Computed values

At the r²SCAN+rVV10 level, bare m-WO3(001) with adsorbed HfI4 (molecular adsorption, coverage 0.92 nm⁻²) shows a shortest I(adsorbate)-W(surface) bond length of 3.21 Å, a shortest Hf(adsorbate)-O(surface) bond length of 2.09 Å and a largest change in Hf-I bond length on adsorption of 0.129 Å.